DFT-PBEsol predicts that rhombohedral LaNi2Si [R-3m] has a phonon contribution to the basal-plane electrical resistivity at 300 K of 14.07 μΩ·cm, a phonon-limited resistivity along the c axis at 300 K of 46.70 μΩ·cm, a λe-ph of 0.419 and an electronic mean free path at T = 300 K of 6.377 nm.
DFT (r2SCAN) gives hexagonal Ca2PdCuP2 [P-6m2] a phonon contribution to the basal-plane electrical resistivity at 300 K of 14.28 μΩ·cm, a λe-ph of 0.275 and an electronic mean free path at T = 300 K of 12.81 nm.
DFT (r2SCAN) predicts that hexagonal Mo2Nb3N5 [P-6m2] has a phonon contribution to the basal-plane electrical resistivity at 300 K of 84.66 μΩ·cm, a phonon-limited resistivity along the c axis at 300 K of 149.6 μΩ·cm, a λe-ph of 1.778 and an electronic mean free path at T = 300 K of 2.305 nm.
DFT (r2SCAN) gives Nb2CSb MAX phase a phonon contribution to the basal-plane electrical resistivity at 300 K of 46.55 μΩ·cm, a phonon-limited resistivity along the c axis at 300 K of 28.49 μΩ·cm, a λe-ph of 0.828 and an electronic mean free path at T = 300 K of 3.915 nm.
DFT-PBEsol predicts that hexagonal Ti4ZnC2S [P-6m2] (in the unit cell of V4ZnC2S) has a phonon contribution to the basal-plane electrical resistivity at 300 K of 28.89 μΩ·cm, a phonon-limited resistivity along the c axis at 300 K of 79.52 μΩ·cm, a λe-ph of 0.439 and an electronic mean free path at T = 300 K of 5.934 nm.
DFT (r2SCAN) gives rhombohedral Sc2GeSe [R-3m] a phonon contribution to the basal-plane electrical resistivity at 300 K of 24.41 μΩ·cm, a phonon-limited resistivity along the c axis at 300 K of 27.35 μΩ·cm, a λe-ph of 0.127 and an electronic mean free path at T = 300 K of 19.52 nm.
DFT-PBEsol predicts that Cu3Rh [P63/mmc] has a phonon contribution to the basal-plane electrical resistivity at 300 K of 13.60 μΩ·cm, a phonon-limited resistivity along the c axis at 300 K of 29.63 μΩ·cm, a λe-ph of 0.224 and an electronic mean free path at T = 300 K of 8.608 nm.
DFT (r2SCAN) predicts that tetragonal Sr2AlO4 [I4/mmm] (remark: doubtful) has a phonon contribution to the basal-plane electrical resistivity at 300 K of 94.07 μΩ·cm, a phonon-limited resistivity along the c axis at 300 K of 110.4 μΩ·cm, a λe-ph of 0.468 and an electronic mean free path at T = 300 K of 2.499 nm.